BeMgZn2S4 [P-42m], -1% biaxial strain in the (100) plane by DFT (r2SCAN) -> mean atomic volume 19 Å^3/atom
Sc2SbTe [P4/mmm] by DFT-LDA -> mean atomic volume 24 Å^3/atom